First-principles data

cubic InB3P4 (space group P-43m, No. 215), using the GaB3P4 cell parameters | DFT-PBE | average nearest-neighbor distance: 2.049 Å | In-site bond length averaged over the 4 nearest neighbours: 2.311 Å
tetragonal SnSi2Ge3 (space group I-4m2, No. 119), +3.6% shear, axes [100] and [001] | DFT-PBE | average nearest-neighbor distance: 2.471 Å | minimum first-shell distance around Ge: 2.437 Å | longest Ge bond length in the first coordination shell: 2.646 Å
tetragonal NaBaZrBiO6 (space group P4/nmm, No. 129), under uniaxial strain of -1.5% in the [110] direction, other dimensions fixed | DFT (r2SCAN) | average nearest-neighbor distance: 2.228 Å | minimum first-shell distance around O: 2.008 Å | longest O bond length in the first coordination shell: 2.175 Å
orthorhombic Ga3PAs2 (space group Cmc21, No. 36), using the Al3PAs2 cell parameters | DFT (r2SCAN) | average nearest-neighbor distance: 2.399 Å | Ga-site bond length averaged over the 4 nearest neighbours: 2.430 Å
hexagonal Zr2AlN (zirconium aluminum nitride) (space group P63/mmc, No. 194), +2% (0001) biaxial strain, out-of-plane dimension fixed | DFT-PBE | average nearest-neighbor distance: 2.477 Å | minimum first-shell distance around N: 2.295 Å | longest N bond length in the first coordination shell: 2.295 Å
trigonal Zr2SeTe3 (space group P3m1, No. 156), under uniaxial strain of +2.4% in the [1-100] direction, other dimensions fixed | rVV10 | average nearest-neighbor distance: 2.891 Å | minimum first-shell distance around Zr: 2.748 Å | longest Zr bond length in the first coordination shell: 3.019 Å
orthorhombic In2O3 (indium oxide) (space group Pbcn, No. 60), -1.5% (100) biaxial strain, out-of-plane dimension fixed | DFT-PBE | average nearest-neighbor distance: 2.146 Å | minimum first-shell distance around In: 2.140 Å | longest In bond length in the first coordination shell: 2.331 Å
monoclinic Sb4Se3Te3 (space group C2/m, No. 12), +1.5% shear, axes [010] and [100] | rev-vdW-DF2 | average nearest-neighbor distance: 2.912 Å | minimum first-shell distance around Sb: 2.820 Å | longest Sb bond length in the first coordination shell: 3.162 Å